CaGa2I6 (R3) by r2SCAN+rVV10 → formation enthalpy -1.0 eV per atom
C16H8Cl2Cu2N4O2 (P-1) by r2SCAN+rVV10 → energy above the hull (EAH) 234 meV/atom, cohesive energy per atom 5.37 eV per atom, volumetric mass density 2.32 g/cm3